- calcium-doped ZnO, hexagonal BN-like polymorph with planarity enforced, 8.33% cation-site doping, Zn₄₄Ca₄O₄₈ SQS supercell, one configuration, coherent with wurtzite (0001) at 0% biaxial strain: r2SCAN+rVV10 effective coordination number of Zn 3.2, mean bond length of zinc atoms 1.885 Å, effective coordination number of Ca 4.5, mean bond length of calcium atoms 2.166 Å, effective coordination number of O 3.1, mean bond length of oxygen atoms 1.894 Å
- magnesium-doped ZnS, hexagonal BN-like polymorph with planarity enforced, 16.7% cation-site doping, fully relaxed, single Zn₄₀Mg₈S₄₈ SQS: r2SCAN+rVV10 effective coordination number of Zn 3.4, mean bond length of zinc atoms 2.317 Å, effective coordination number of Mg 4.4, mean bond length of magnesium atoms 2.482 Å, effective coordination number of S 3.5, mean bond length of sulfur atoms 2.341 Å
- rock-salt ZnO with 8.33% La substitution and 4.17% compensating cation vacancies (both per cation site), fully relaxed, single Zn₄₂La₄O₄₈ SQS: r2SCAN+rVV10 effective coordination number of Zn 5.4, mean bond length of zinc atoms 2.106 Å, effective coordination number of La 5.5, mean bond length of lanthanum atoms 2.380 Å, effective coordination number of O 5.0, mean bond length of oxygen atoms 2.115 Å
- Be-substituted Zn₀.₆₇Mg₀.₃₃O in the zinc blende structure, with a Be cation site fraction of 4.17%, fully relaxed, single Zn₃₀Mg₁₆Be₂O₄₈ SQS: r2SCAN+rVV10 effective coordination number of Zn 4.0, mean bond length of zinc atoms 1.969 Å, effective coordination number of Mg 4.0, mean bond length of magnesium atoms 1.958 Å, effective coordination number of Be 4.0, mean bond length of beryllium atoms 1.695 Å